Simulation summary

According to r2SCAN+rVV10, Pd(110)/Mg₃P₂(110) (remark: this method failed a lab check: work of separation) has a work of separation of 3.08 J/m².

According to r2SCAN+rVV10, Ta₂N(101̄0)/Si₂N₂O(110) (remark: this method failed a lab check: work of separation) has a work of separation of 3.58 J/m².